Compound & Method & Remark & Result \\
\hline
Ta(110)/rhombohedral Al₂O₃(011̄2) interface, coincidence cell 4 & r2SCAN+rVV10 with HSE06 band edges & this method failed a lab check: a barrier's change between two metals on one substrate & barrier height ΦBn 3.32 eV; barrier height ΦBp 4.88 eV \\
Bi on ZnTe(001) & r2SCAN with HSE06 band edges & this method failed a lab check: a barrier's change between two contacts on one III–V crystal; this method failed a lab check: a barrier's change between two nitrides or other such compounds on Si or Ge & barrier height ΦBn 1.43 eV; barrier height ΦBp 0.525 eV \\
Pd(110)/AgAlO₂(101̄0) interface & r2SCAN+rVV10 with HSE06 band edges & this method failed a lab check: a barrier's change between two metals on one substrate & barrier height ΦBn 0.866 eV; barrier height ΦBp 2.01 eV \\
YB₆(110)/AlAs(100) interface, coincidence cell 2 & r2SCAN+rVV10 with HSE06 band edges & this method failed a lab check: a barrier's change between two metals on one substrate & barrier height ΦBn 0.755 eV; barrier height ΦBp 1.23 eV \\
AlTi₄N₃(0001)/CaSnF₆(011̄2) interface & r2SCAN+rVV10 with HSE06 band edges & this method failed a lab check: a barrier's change between two metals on one substrate & barrier height ΦBn 0.244 eV; barrier height ΦBp 7.73 eV \\
ML GeSe on a TiN(100) electrode & r2SCAN+rVV10 with HSE06 band edges & this method failed a lab check: a barrier's change between two contacts, against spectra & barrier height ΦBn 0.190 eV; barrier height ΦBp 1.68 eV \\
BeTe(001) covered by Be & r2SCAN with HSE06 band edges & this method failed a lab check: a barrier's change between two contacts on one III–V crystal; this method failed a lab check: a barrier's change between two nitrides or other such compounds on Si or Ge & barrier height ΦBn 1.49 eV; barrier height ΦBp 0.922 eV \\
Ta(110)/LaScO₃(100) stack & r2SCAN+rVV10 with HSE06 band edges & - & barrier height ΦBn 1.46 eV \\
monolayer TiS3 on TaN(110) & r2SCAN+rVV10 with HSE06 band edges & the sheet didn't stay whole; this method failed a lab check: a barrier's change between two contacts, against spectra & barrier height ΦBn 0.0217 eV; barrier height ΦBp 1.09 eV \\
Fm-3m Au(111) on P2/c InNbO4(010) & r2SCAN+rVV10 with HSE06 band edges & this method failed a lab check: a barrier's change between two metals on one substrate & barrier height ΦBn 2.06 eV; barrier height ΦBp 2.81 eV \\
Im-3m Na(100) on Pnma MoO3(100) & r2SCAN+rVV10 with HSE06 band edges & this method failed a lab check: a barrier's change between two metals on one substrate & barrier height ΦBn 0.218 eV; barrier height ΦBp 2.98 eV \\
P63/mmc V2AlC(0001) on Pn-3m Cu2O(111) & r2SCAN+rVV10 with HSE06 band edges & this method failed a lab check: a barrier's change between two metals on one substrate & barrier height ΦBn 0.692 eV; barrier height ΦBp 1.26 eV \\